According to HSEsol, LiNbO3-type SnZnO₃ has a calculated least direct gap of 3.30 eV, a density of 7.04 g/cm³ and an energy above competing phases of 33 meV/atom. Experiment gives it a band gap of 3.4 eV.